crystal & space group & system & functional & length of the defect's H-Ti bond [angstrom] \\
\hline
MgO & Fm-3m & Ti on Mg's site next to interstitial H, charge 0, C3v symmetry & PBEsol at r2SCAN's lattice & 1.619 \\